{"compound": "C₂₀H₈N₂S₄", "space_group": "P2₁/c, No. 14", "system": "pressure: 0.5 GPa", "method": "DD-RSH-CAM", "calculated band-gap energy [eV]": 3.53}